{"compound": "21.7 O per nm² adsorbed on fully H-capped Ge(111) (one H on every topmost Ge)", "system": "A = 1.25 nm² per surface cell", "method": "r2SCAN+rVV10", "remark": "a rebuilt layer, which a real surface needn't reach; from a provisional projection", "mean ICOHP of the O–Ge bonds of added O with 1 Ge and 1 H neighbors [eV]": -8.13, "mean ICOBI(O–Ge) bond order, added O bonded to 1 Ge and 1 H": 0.84, "avg. O–H ICOHP, added O bonded to 1 Ge and 1 H [eV]": -9.22, "average O–H bond order (ICOBI) for added O coordinated to 1 Ge and 1 H": 0.73}